At the PBEsol on HSE06 geometries level, a complex of an O dopant on a N site and interstitial H (O(N)–H(i)) in cubic BN (charge +1, spin 1/2, about C3v symmetry, nucleus: B with 1 H at 1.22 Å and 3 N at 1.51 Å, 1.22 Å from the atom with the most spin) (remark: this charge is never the stable one) shows an isotropic component of the boron-11 hyperfine interaction of 42.5 MHz, an A_dip(¹¹B) (A∥ = A_iso + 2A_dip) of 38.6 MHz, an e²qQ/h for ¹¹B of 0.08 MHz and a Voronoi atomic spin population ρ of 0.254 electrons.